Simulation summary

According to r2SCAN+rVV10, a freestanding ZrO₂ membrane with (110) faces and 3 cation layers, derived from the polar oIII polymorph (Pca2_1) (polar axis c, bare) (remark: not checked against measurements; the film left that phase as it relaxed, and what it became depends on the search) has a d_1,2 (cation layers numbered from the surface, mean of both surfaces) of 1.667 Å.

At the r2SCAN+rVV10 level, a freestanding (001)-oriented tetragonal HfO₂ (P42/nmc) thin film with a thickness of 8 cation layers (indexed on a 3.6 × 3.6 × 5.2 Å cell, with 2 × (O replaced by 2 F) on each face per 25 Å² cell) (remark: not checked against measurements; the film left that phase as it relaxed, and what it became depends on the search) shows a d_1,2 (cation layers numbered from the surface, mean of both surfaces) of 2.547 Å, a d_2,3 (cation layers numbered from the surface, mean of both surfaces) of 2.526 Å, a d_3,4 (cation layers numbered from the surface, mean of both surfaces) of 2.531 Å and a d_4,5 (cation layers numbered from the surface, mean of both surfaces) of 2.528 Å.

According to r2SCAN+rVV10, a freestanding (101)-oriented tetragonal Hf₀.₅Zr₀.₅O₂ (P42/nmc) thin film with a thickness of 5 cation layers (indexed on a 3.6 × 3.6 × 5.2 Å cell, Hf and Zr in alternate planes, with 1 × (O replaced by 2 F) on each face per 45 Å² cell) (remark: not checked against measurements) has a separation of cation layers 1 and 2 (layer 1 at the face with the higher vacuum level) of 2.944 Å, a separation of cation layers 2 and 3 (layer 1 at the face with the higher vacuum level) of 2.949 Å, a separation of cation layers 3 and 4 (layer 1 at the face with the higher vacuum level) of 2.950 Å and a separation of cation layers 4 and 5 (layer 1 at the face with the higher vacuum level) of 2.940 Å.